Calculated properties

SnGe6C (space group Pm) / GFN1-xTB (tight binding) / computed band gap: 0.00 eV
Au2Ag3 (space group C2/m) / HSE06 (remark: without LO-TO splitting) / top optical phonon: 144 cm-1